monoclinic Co$_{3}$PtNi$_{2}$ (C2/m, No. 12) was studied in PBEsol+DMFT, where its largest screened d-shell local moment in the paramagnetic phase equals 1.278 μ_B, its largest unscreened (instantaneous) d-shell local moment equals 1.773 μ_B and its quasiparticle mass enhancement equals 2.906.
Within PET-OMat-S+D3(BJ) (machine-learned potential), the (100) surface of Bi2Se2Te (Immm) (10.6 Å film) is found to have a surface energy σ of 0.61 J/m².
a rhombohedral CaCu$_{2}$Al(10-10) slab (R-3m, No. 166) (t$_{film}$ = 12.1 Å) was studied in PET-OMat-S (machine-learned potential), where its surface energy σ equals 1.19 J/m².
Ca substituting for Ba (12-fold site) in tI32-BaGe$_{3}$ (substitution level 1/8) was studied in vdW-DF2, where its density of states N(E) averaged over approximately E$_{F}$ ± 0.4 eV equals 0.426 states/eV per atom.
Within r2SCAN+SOC, F substituting for N (next to 3 Mo and 3 V) in hexagonal TiVMo$_{2}$N$_{4}$ (P-6m2, No. 187) (substitution level 1/16) is found to have a substitution energy E$_{sub}$ of 0.04 eV.
Within r2SCAN+D3(BJ), a Ruddlesden–Popper NaLaTiO$_{4}$(100) slab (t$_{film}$ = 3.7 Å) is found to have a theoretical smallest direct gap of 4.073 eV.
Within DFT-r2SCAN, a film, in (001) orientation, of CaRuO$_{3}$ (approx. thickness 8 Å, S instead of the outermost O) is found to have a net magnetic moment μ of 0.27 Bohr magnetons per atom.
a rhombohedral Fe$_{2}$O$_{3}$(0001) slab (R-3c, No. 167) (t$_{film}$ = 6.6 Å) was studied in DFT-PBEsol, where its mean nearest-neighbor separation equals 1.847 Å, its extent of the slab's atomic coordinates along the surface normal equals 5.153 Å and its smallest interatomic separation equals 1.813 Å.
cubic ZrMoZn$_{4}$ (F-43m, No. 216) was studied in DFT-r2SCAN, where its density of states N(E) averaged over approximately E$_{F}$ ± 0.4 eV equals 0.582 states/eV per atom.
Within r2SCAN+rVV10, the (110) surface of TiIrO4 (I41md) (4.6 Å film) (remark: doubtful: it includes the strain energy of another functional's geometry) is found to have a surface energy σ of 1.81 J/m².
A neutral Nb vacancy (site 3 of 5) in monoclinic ordered Ta$_{0.125}$Nb$_{0.875}$As$_{0.125}$P$_{0.875}$ (P2, No. 3) (32-atom simulation cell) was studied in r2SCAN+SOC, where its density of states N(E) averaged over approximately E$_{F}$ ± 0.4 eV equals 0.391 states/eV per atom.
SnPt11Al4 (Pm) (far pair) was studied in DFT (LDA) (remark: doubtful: it includes the strain energy of another functional's geometry), where its E$_{int}$ of the pair (< 0 for attraction) equals 0.552 eV.
Within r2SCAN+SOC, La substituting for Y in hexagonal Y$_{2}$Pt$_{3}$Cu (P6$_{3}$/mmc, No. 194) (substitution level 1/12) (remark: doubtful: it includes the strain energy of another functional's geometry) is found to have a substitution energy E$_{sub}$ of 0.40 eV.
Within DFT-PBEsol, a monoclinic InGaTe$_{3}$(010) slab (Cc, No. 9) (t$_{film}$ = 12.8 Å) is found to have a theoretical band gap of 0.86 eV.
Within DSH, a neutral P vacancy (3-fold site) in monoclinic SrP$_{4}$ (P2$_{1}$/c, No. 14) (30-atom simulation cell) is found to have a theoretical maximum bandgap in the neighbourhood of the Fermi energy of 1.225 eV, a theoretical electronic gap between occupied and empty levels of 1.225 eV, a M$_{tot}$ per cell of 1 μ_B and a largest atomic spin magnetic moment of 0.235 μ_B.
orthorhombic MoRu$_{2}$Ni (Imm2, No. 44) was studied in DFT-HSE06 (remark: doubtful: it includes the strain energy of another functional's geometry), where its formation energy from the elements equals 0.16 eV/atom.
The (100) surface of ZrIrSi (Pnma) (9.8 Å film) was studied in DFT-PBEsol, where its electron work function equals 4.82 eV.
Within MACE-MPA-0 (machine-learned potential), a neutral Pd vacancy in Fe4Pt3Pd (P4/mmm) (32-atom cell, from the pure elements) is found to have a formation enthalpy of 1.84 eV.
Within MACE-MPA-0 (machine-learned potential), a neutral Ga vacancy (site 2 of 3) in orthorhombic In$_{4}$Ga$_{3}$Sb$_{7}$ (Imm2, No. 44) (28-atom cell, μ$_{i}$ = μ$_{i}$(pure element)) is found to have a formation enthalpy of 1.53 eV.
Within DFT-PBEsol, orthorhombic YNiGe$_{2}$ (Cmcm, No. 63) is found to have a density of states N(E) averaged over approximately E$_{F}$ ± 0.2 eV of 0.394 states/eV per atom.
Within vdW-DF3-opt2, antiperovskite Ca$_{3}$GeN is found to have a density of states N(E) averaged over approximately E$_{F}$ ± 0.4 eV of 0.684 states/eV per atom.
Within DFT (LDA), vanadium substituting for Zr in cubic ZrNiCu$_{4}$ (F-43m, No. 216) (12.5% V doping) is found to have a density of states N(E) averaged over approximately E$_{F}$ ± 0.4 eV of 0.505 states/eV per atom.
tetragonal Co$_{4}$Ni$_{6}$CuRu (I4/mmm, No. 139) was studied in SevenNet-0 (machine-learned potential), where its B$_{0}$ equals 225 GPa.
a trigonal ordered Rb$_{0.5}$K$_{0.5}$CdAs(11-20) slab (P-3m1, No. 164) (t$_{film}$ = 11.3 Å) was studied in DFT-PBEsol, where its surface energy σ equals 0.47 J/m².